First-principles data

| Formula | Method | Valence band lineup (film measured from the substrate) [eV] | Conduction band lineup (film measured from the substrate) [eV] |
|---|---|---|---|
| I-42d ZnSiAs2(110) on F-43m GaP(110) | r2SCAN+rVV10 with HSE06 band edges | 0.38 | -0.13 |